Calculated properties

N2 P3 Sc4 Ta1 (space group Imm2)
functional: LDA
remark: doubtful: it includes the strain energy of another functional's geometry
ΔH_mix relative to Sc4TaN5 (Immm) and Sc4TaP5 (Immm): 262.0 meV atom⁻¹